Simulation summary

## Ta2WSiC4 (P3m1, No. 156), +1.6% biaxial strain in the (0001) plane, other dimensions held
r2SCAN results
average nearest-neighbor distance ⟨dNN⟩: 1.996 Å
minimum first-shell distance around C: 1.928 Å
d_max from C to its first coordination shell: 2.178 Å

## Sr3Bi2 (R-3)
PET-OMat-S (machine-learned potential) results
lowest optical-branch frequency at the BZ center (negative for an imaginary mode): 45.79 cm-1

## V3Mo2 (Fmmm, No. 69)
r2SCAN results
lattice parameter a: 4.314 Å
b-axis lattice constant: 4.311 Å
lattice constant c: 15.13 Å
ρ: 8.135 g cm⁻³
average nearest-neighbor distance ⟨dNN⟩: 2.626 Å
mean separation ⟨d⟩ between molybdenum and its 8 closest neighbors: 2.634 Å

## Pd7In (I4/mmm, No. 139)
PET-MAD-S 1.6 (machine-learned potential) results
lowest optical-branch frequency at the BZ center (negative for an imaginary mode): 91.83 cm-1

## AgHg2AlSe2S2 (Cm, No. 8)
HISS results
calculated smallest direct gap: 1.342 eV

## VTlF3 (Pm-3m, No. 221)
TPSSh results
magnetic moment: 0.00 μ_B/atom

## K2CoF2Br2 (C2/m, No. 12), +2% biaxial strain in the (001) plane
r2SCAN results
largest local magnetic moment (spin contribution): 2.562 Bohr magnetons
average in-plane stress (tensile positive): 0.920 GPa

## RuSn (Pm-3m, No. 221)
r2SCAN results
average volume per atom: 16.5 Å^3/atom

## MgZn2O3 (P-3m1)
r2SCAN results
lattice thermal conductivity at room temperature, averaged over x, y and z: 8.903 W/m-K
phonon thermal conductivity perpendicular to the c-axis at room temperature: 9.530 W/m-K
lattice contribution to the c-axis thermal conductivity at room temperature: 7.649 W/m-K
average lattice thermal conductivity of the isotopically pure crystal at room temperature: 9.067 W/m-K

## Rb2ScInIBr5 (P1, No. 1)
HSE06 results
calculated band gap Eg: 3.20 eV

## Cs3KLi4O4 (P1)
HSE06 results
calculated smallest direct gap: 2.814 eV

## HfTaPt4 (Pmmm, No. 47)
PBEsol results
θD from the mean sound velocity: 269.8 K

## Bi2Sb2S2TeSe3 (Cm, No. 8)
rVV10 results
incompressibility: 36 GPa

## SrNiSi2 (R-3m, No. 166)
HSE06 results
incompressibility: 85 GPa

## SrCa2SiCl2 (Immm, No. 71)
LDA results
electronic density of states near the Fermi level (within about 0.2 eV): 0.212 states/eV per atom

## Pb5S4Te (C2/m, No. 12)
r2SCAN results
formation energy: -0.63 eV atom⁻¹